{"compound": "monoclinic TaW₃S₄Te₄", "space_group": "#6", "method": "optPBE-vdW", "remark": "doubtful: it includes the strain energy of another functional's geometry", "formation energy from the elements [eV per atom]": -0.49}
{"compound": "orthorhombic SnAl₂GeP₄", "space_group": "#38", "system": "Amm2 ordering, 0% unlike pairs", "method": "PET-MAD-S 1.6 (machine-learned potential)", "formation energy from the elements [eV per atom]": -0.23}
{"compound": "triclinic SnGe₂C₃Si₂", "space_group": "#1", "method": "r2SCAN meta-GGA", "formation energy from the elements [eV per atom]": 0.35}
{"compound": "orthorhombic Al₄Sb₃Se", "space_group": "#65", "method": "MACE-MPA-0 (machine-learned potential)", "formation energy from the elements [eV per atom]": -0.11}
{"compound": "tetragonal Cu₂CdSe₄", "space_group": "#88", "method": "vdW-DF-cx", "formation energy from the elements [eV per atom]": -0.07}
{"compound": "tetragonal YAu₄Li₂", "space_group": "#139", "method": "r2SCAN meta-GGA", "formation energy from the elements [eV per atom]": -0.72}
{"compound": "trigonal Cs₂TeO₃ (cesium tellurite)", "space_group": "#150", "method": "r2SCAN meta-GGA", "formation energy from the elements [eV per atom]": -1.66}
{"compound": "orthorhombic Mg₆Zn₄CdSi", "space_group": "#65", "method": "r2SCAN+SOC", "remark": "doubtful: it includes the strain energy of another functional's geometry", "formation energy from the elements [eV per atom]": -0.02}